Calculated properties

formula & symmetry & system & method & remark & result \\
\hline
Mg$_{3}$CdTe$_{4}$ & No. 215 & K interstitial, chemically ordered alloy & r²SCAN+rVV10 & the guest may have taken a host atom's site; this charge state isn't settled & potassium Bader net charge at a total defect charge of -1 0.74 e \\
B20 RuSi & - & K interstitial & DFT (r2SCAN) & the guest may have taken a host atom's site & potassium Bader net charge at a total defect charge of +1 0.45 e; potassium Bader net charge at a total defect charge of 0 0.45 e \\